a-InGaZnO (In:Ga:Zn = 2:1:2), O atom (neighbours Ga at 1.87 Å (which has 5 O), Zn at 1.88 Å (4 O), Zn at 1.90 Å (5 O); 3.7 Å from the defect) at an O vacancy holding one H (charge +1; as H on metal; the missing O was bonded to 1 In and 3 Zn; nearest metals Zn at 1.9 Å, Zn at 2.3 Å, Zn at 2.5 Å, In at 2.8 Å and Zn at 3.8 Å)
functional: LAK on r2SCAN geometries
remark: such values missed their lab check; a learned potential made the glass
nuclear quadrupole coupling constant C_Q of ¹⁷O: 4.01 MHz
electric-field-gradient (EFG) asymmetry η: 0.40